Calculated properties

BaMg2Si2 (I4/mmm), (100) surface, 11.5 Å film | MVS | vacuum work function: 3.18 eV
Ni$_3$Pt (Cmmm, no. 65), neutral Ni antisite on the Pt site ($\mathrm{Ni_{Pt}}$), 32-atom supercell, Ni-rich conditions | r2SCAN meta-GGA | defect formation energy: 0.09 eV
CaK$_3$HP$_2$O$_8$ (C2/m, no. 12), neutral He interstitial ($\mathrm{He_{i}}$), 30-atom supercell, referenced to the pure elements | r2SCAN-L (remark: doubtful: it includes the strain energy of another functional's geometry) | defect formation energy: 0.32 eV
hexagonal dichromium nitride(10$\bar{1}$0) surface, film 4.1 angstroms in thickness | HSE12s (remark: doubtful: it includes the strain energy of another functional's geometry) | surface energy: 2.69 J m-2
CuPt$_6$Zr (P4/mmm, no. 123), neutral Zr monovacancy ($\mathrm{V_{Zr}}$), 32-atom supercell, referenced to the pure elements | HSE06 hybrid DFT (remark: doubtful: it includes the strain energy of another functional's geometry) | defect formation energy: 6.16 eV
rhombohedral lithium niobate (R3c, no. 161), In atom occupying a Nb lattice site ($\mathrm{In_{Nb}}$), on 1 of 8 sublattice sites | DFT-LDA | total spin magnetic moment of the cell: 2 Bohr magnetons | largest on-site spin moment: 0.469 Bohr magnetons
Pd$_2$LaSrAs$_2$ (P$\bar{3}$m1, no. 164) | SevenNet-0 (machine-learned potential) | incompressibility: 70 GPa
Al$_2$Ti (I4/mmm, no. 139), neutral Ti antisite on the Al site ($\mathrm{Ti_{Al}}$), 27-site supercell | r2SCAN meta-GGA | electronic DOS in a window of about ±0.4 eV centered on the Fermi energy: 0.582 states/eV per atom
AgYMg$_2$ (Cmcm, no. 63), neutral B interstitial ($\mathrm{B_{i}}$), 32-site supercell | HSE06 hybrid DFT | electronic DOS in a window of about ±0.4 eV centered on the Fermi energy: 0.485 states/eV per atom
KFeO2 (I-42d), Rb substituting for K, 1 in 8 | HISS | calculated widest DOS gap near the Fermi level E$_F$: 5.569 eV | calculated energy of the lowest unoccupied state relative to the highest occupied state: 5.569 eV | total spin magnetic moment of the cell: 0.000 Bohr magnetons | largest on-site spin moment: 3.956 Bohr magnetons
YMgGe(001) surface (I4/mmm, no. 139), film 7.6 angstroms in thickness | WC (remark: doubtful: it includes the strain energy of another functional's geometry) | surface energy: 0.99 J m-2
CuMg$_2$(010) surface (Fddd, no. 70), film 6.7 angstroms in thickness | r2SCAN meta-GGA | electronic DOS in a window of about ±0.2 eV centered on the Fermi energy: 0.490 states/eV per atom